Calculated properties

Q: What does HSE06 at r2SCAN's lattice give for the C_Al–Cl_O center in α-aluminum oxide (charge +2, C1 symmetry)?
A: The mean separation of the defect's carbon atom from 3 neighbouring oxygen atoms is 1.287 Å.

Q: What does HSE06 at r2SCAN's lattice give for the C_Si–F_O center in α-quartz silica (charge +1, C1 symmetry)?
A: The mean separation of the defect's carbon atom from 3 neighbouring oxygen atoms is 1.274 Å and the F-Si bond distance at the defect site is 1.585 Å.